Calculated properties

amorphous Ta2O5, reaction Ta-O + HCl → Ta-Cl + H-O of one molecule with one Ta-O bond, at one 1.92 Å bond picked for a low product, with the attacked Ta bonded to 5 O, and the leaving O to 2 Ta at an angle of 132° to the bond
functional: r2SCAN+rVV10
remark: this method missed its lab check on reaction energies; a learned potential made the glass; other bonds change too; the search is unsure in glasses with a metal; the molecule splits at another bond first; the attacked bond doesn't fully break
free energy of reaction (each gas at 1 bar, 25 °C): -0.50 eV
free energy of reaction (each gas at 1 bar, 400 °C): 0.11 eV
free energy of reaction (each gas at 1 bar, 900 °C): 0.90 eV

amorphous GeSe2, reaction Se-Se + HBr → Se-Br + H-Se of one molecule with one Se-Se bond, at one 2.35 Å bond picked as typical, with the attacked Se bonded to 1 Se and 1 Ge, and the leaving Se to 1 Se and 1 Ge at an angle of 91° to the bond
functional: r2SCAN+rVV10
remark: this method missed its lab check on reaction energies; a learned potential made the glass; includes a lasting rearrangement of the glass
free energy of reaction (each gas at 1 bar, 25 °C): 0.65 eV
free energy of reaction (each gas at 1 bar, 400 °C): 1.18 eV
free energy of reaction (each gas at 1 bar, 900 °C): 1.86 eV

phosphosilicate glass (PSG) with P:Si = 1:8 (Si32P4O74 model), reaction P-O + HBr → P-Br + H-O of one molecule with one P-O bond, at one 1.58 Å bond picked for a low transition state and for a low product, with the attacked P bonded to 4 O, and the leaving O to 1 P and 1 Si at an angle of 143° to the bond
functional: r2SCAN+rVV10
remark: this method missed its lab check on reaction energies; the glass is a bond-switching model
free energy of reaction (each gas at 1 bar, 25 °C): 0.46 eV
free energy of reaction (each gas at 1 bar, 400 °C): 1.03 eV
free energy of reaction (each gas at 1 bar, 900 °C): 1.76 eV

vitreous Al2SiO5, reaction Al-O + HCl → Al-Cl + H-O of one molecule with one Al-O bond, at one 1.75 Å bond picked as typical, with the attacked Al bonded to 4 O, and the leaving O to 1 Si and 2 Al at angles of 116° and 150° to the bond
functional: r2SCAN+rVV10
remark: this method missed its lab check on reaction energies; a learned potential made the glass; other bonds change too; the search is unsure in glasses with a metal; the attacked bond doesn't fully break
free energy of reaction (each gas at 1 bar, 25 °C): 2.93 eV
free energy of reaction (each gas at 1 bar, 400 °C): 3.54 eV
free energy of reaction (each gas at 1 bar, 900 °C): 4.33 eV

vitreous Y2Si2O7, reaction Si-O + NH3 → Si-NH2 + H-O of one molecule with one Si-O bond, at one 1.61 Å bond picked for a low transition state, with the attacked Si bonded to 4 O, and the leaving O to 1 Si and 2 Y at angles of 120° and 130° to the bond
functional: r2SCAN+rVV10
remark: this method missed its lab check on reaction energies; a learned potential made the glass; other bonds change too; the search is unsure in glasses with a metal; the attacked bond doesn't fully break
free energy of reaction (each gas at 1 bar, 25 °C): 0.93 eV
free energy of reaction (each gas at 1 bar, 400 °C): 1.58 eV
free energy of reaction (each gas at 1 bar, 900 °C): 2.40 eV

vitreous SnO2, reaction Sn-O + CH3OH → Sn-OCH3 + H-O of one molecule with one Sn-O bond, at one 1.92 Å bond picked for a low transition state, with the attacked Sn bonded to 6 O, and the leaving O to 2 Sn at an angle of 140° to the bond
functional: r2SCAN+rVV10
remark: this method missed its lab check on reaction energies; a learned potential made the glass; other bonds change too; the search is unsure in glasses with a metal; the attacked bond doesn't fully break
free energy of reaction (each gas at 1 bar, 25 °C): 1.27 eV
free energy of reaction (each gas at 1 bar, 400 °C): 2.08 eV
free energy of reaction (each gas at 1 bar, 900 °C): 3.11 eV

amorphous ZnSnO3, reaction Sn-O + H2O → Sn-OH + H-O of one molecule with one Sn-O bond, at one 2.13 Å bond picked as typical, with the attacked Sn bonded to 6 O, and the leaving O to 1 Zn and 2 Sn at angles of 102° and 134° to the bond
functional: r2SCAN+rVV10
remark: this method missed its lab check on reaction energies; a learned potential made the glass; other bonds change too; the search is unsure in glasses with a metal; the molecule falls apart with no barrier; the attacked bond doesn't fully break
free energy of reaction (each gas at 1 bar, 25 °C): 1.73 eV
free energy of reaction (each gas at 1 bar, 400 °C): 2.41 eV
free energy of reaction (each gas at 1 bar, 900 °C): 3.28 eV

vitreous LaAlO3, reaction La-O + HBr → La-Br + H-O of one molecule with one La-O bond, at one 2.67 Å bond picked as typical, with the attacked La bonded to 7 O, and the leaving O to 1 Al and 3 La at angles of 100°, 102° and 103° to the bond
functional: r2SCAN+rVV10
remark: this method missed its lab check on reaction energies; a learned potential made the glass; other bonds change too; the search is unsure in glasses with a metal; the molecule falls apart with no barrier; includes a lasting rearrangement of the glass
free energy of reaction (each gas at 1 bar, 25 °C): 0.88 eV
free energy of reaction (each gas at 1 bar, 400 °C): 1.50 eV
free energy of reaction (each gas at 1 bar, 900 °C): 2.30 eV